{"compound": "Pd2AuAgSn", "space_group": "P3m1", "method": "PBEsol", "average volume per atom [A^3/atom]": 18.4}
{"compound": "PtAg₃", "space_group": "Pm3̄m, cubic", "system": "+1% biaxial strain parallel to (111)", "method": "PBEsol", "remark": "without LO-TO splitting", "maximum zone-center phonon frequency (no LO-TO splitting) [1/cm]": 185}
{"compound": "9R-ZnS", "method": "r²SCAN", "minimum optical phonon frequency ω_min at the Γ point (imaginary modes negative) [1/cm]": 66.00, "one-third of the trace of the high-frequency dielectric tensor": 5.398, "n∞ (orientational average)": 2.323, "linear birefringence (e-ray index minus o-ray index)": 0.016, "measured": "ZnS (phase not stated): refractive index 2.4 (approximate); ZnS (wurtzite, P63mc): size of the birefringence 0.02; ZnS (zincblende, F-43m): electronic permittivity 5.14"}
{"compound": "RuCo₂NiSi₈", "space_group": "P4/mmm, tetragonal", "system": "+3% biaxial strain parallel to (001)", "method": "r²SCAN", "phonon-limited basal-plane resistivity at room temperature [uOhm cm]": 34.22, "c-axis resistivity due to electron-phonon scattering at room temperature [uOhm cm]": 42.03, "λ": 0.991, "electron MFP at room temperature [nm]": 4.018}
{"compound": "V2Ru3Zn", "space_group": "P4/mmm", "system": "-1.6% uniaxial strain along [001]", "method": "HSE06", "E_strained − E_unstrained [meV atom⁻¹]": 3.204, "uniaxial stress (+ tensile, − compressive) [GPa]": -4.753}
{"compound": "Sr3CaN2Cl2", "space_group": "R-3m", "method": "HSE06", "computed direct gap Eg,dir [eV]": 2.351}
{"compound": "Pd₃TeS₄Se", "space_group": "R3, rhombohedral", "method": "optB88-vdW", "near-Fermi-level density of states (DOS, window half-width ≈ 0.4 eV) [states/eV per atom]": 0.396}
{"compound": "TiSi4C5", "space_group": "I-4", "system": "+3.6% biaxial strain in the (001) plane, other dimensions held", "method": "r²SCAN", "computed energy gap [eV]": 2.20}